Computed values

According to r2SCAN+rVV10, tin(II) selenide (space group #11) has an E_form of -0.46 eV per atom. Measurements on SnSe (Pnma) find a formation enthalpy of -88.6 kJ/mol, or -0.459 eV/atom.
According to r2SCAN+rVV10, NaCaBr2Cl (space group #63) has an E_form of -2.23 eV per atom.
According to r2SCAN+U, K2Ca2NpO6 (space group #12) has an E_form of -2.87 eV per atom.
According to r2SCAN+rVV10, C3H8ClNO2 (space group #19) has an E_form of -0.59 eV per atom.
At the r2SCAN meta-GGA level, NbRhIn (space group #71) shows an E_form of -0.35 eV per atom.
According to r2SCAN meta-GGA, Pd3Ag4 (space group Immm) has an E_form of -0.07 eV per atom.
At the r2SCAN meta-GGA level, VMn2Co5 (space group #139) shows an E_form of -0.12 eV per atom.
At the r2SCAN+rVV10 level, LiCrGeTe3 (space group P21/m) shows an E_form of -0.49 eV per atom.
According to r2SCAN meta-GGA, YTiCo11 (space group #44) has an E_form of -0.10 eV per atom.
According to r2SCAN meta-GGA, Ni3Ir2Zn (space group P-1) has an E_form of -0.04 eV per atom.
At the r2SCAN meta-GGA level, CaMgIn (space group #129) shows an E_form of -0.41 eV per atom.
According to r2SCAN meta-GGA, Hf6ON2 (space group #162) has an E_form of -1.52 eV per atom.
At the r2SCAN+rVV10 level, C2H6Cl3O2Ta (space group P-1) shows an E_form of -0.97 eV per atom.
According to r2SCAN meta-GGA, TaV2W3 (space group P4/mmm) has an E_form of -0.06 eV per atom.
At the r2SCAN meta-GGA level, LaRh2Ga2 (space group P4/nmm) shows an E_form of -0.89 eV per atom.
According to r2SCAN+rVV10, GaTeSe2 (space group P1) has an E_form of -0.34 eV per atom.
At the r2SCAN+rVV10 level, RbCuZrTe2S (space group #63) shows an E_form of -1.12 eV per atom.
According to r2SCAN meta-GGA, WRuPd (space group Cmcm) has an E_form of 0.00 eV per atom.
According to r2SCAN meta-GGA, Nb2Co3Pt2 (space group #12) has an E_form of -0.32 eV per atom.
According to r2SCAN+rVV10, Na4EuGe2Te6 (space group C2) has an E_form of -0.90 eV per atom.
At the r2SCAN+U level, RbLi6NpO6 (space group R-3m) shows an E_form of -2.41 eV per atom.
According to r2SCAN+U, La4NiAl3O12 (space group I4/mmm) has an E_form of -3.37 eV per atom.
At the r2SCAN meta-GGA level, La2Ir7 (space group #194) shows an E_form of -0.50 eV per atom.
At the r2SCAN meta-GGA level, La3Ru2Zn4 (space group #12) shows an E_form of -0.32 eV per atom.
At the r2SCAN meta-GGA level, KMnS2 (space group C2/c) shows an E_form of -1.14 eV per atom.
According to r2SCAN meta-GGA, KLiZnP2O7 (space group #26) has an E_form of -2.39 eV per atom.
At the r2SCAN meta-GGA level, Pt2AuAl (space group P4/mmm) shows an E_form of -0.58 eV per atom.
According to r2SCAN meta-GGA, YAu2Zn (space group #62) has an E_form of -0.70 eV per atom.
At the r2SCAN meta-GGA level, CuZn2WO6 (space group #1) shows an E_form of -1.68 eV per atom.
According to r2SCAN+rVV10, NpSnBr5 (space group #11) has an E_form of -1.42 eV per atom.
According to r2SCAN meta-GGA, K2LiSbO4 (space group I-4) has an E_form of -1.79 eV per atom.
At the r2SCAN meta-GGA level, DyNiSn (space group #189) shows an E_form of -0.70 eV per atom.